- bare Si(100), with buckled dimers (p(2×2)), one impact of a neutral 25 eV Xe atom, incident along the normal, aimed at a point 0.1 Å from the highest Si atom, on a line that passes 0.10 Å from Si at the top and 1.82 Å from Si 1.4 Å below the top, slab at 0 K, at the moment of the greatest force on the projectile: r2SCAN (remark: not checked against measurements; one trajectory, not a mean) E_pot relative to the resting slab plus the isolated projectile 4.21 eV
- reconstructed amorphous SiO2 with F, one impact of a neutral 5 eV Cl atom, incident along the normal, on a line that passes 0.56 Å from F 1.4 Å below the top and 0.92 Å from Si 2.3 Å below the top, slab at 0 K, at the moment of the greatest force on the projectile: PBEsol on r2SCAN geometries (remark: not checked against measurements; one trajectory, not a mean; a learned potential made the glass) E_pot relative to the resting slab plus the isolated projectile 1.76 eV
- fluorinated monoclinic HfO2(-111) at a coverage of 18.3 F nm⁻², one impact of a neutral 25 eV Ar atom, incident at 75° from the normal, on a line that passes 0.66 Å from F 1.8 Å above the top and 1.29 Å from F 1.0 Å above the top, slab at 0 K, at the moment of the greatest force on the projectile: r2SCAN (remark: not checked against measurements; one trajectory, not a mean) E_pot relative to the resting slab plus the isolated projectile 5.24 eV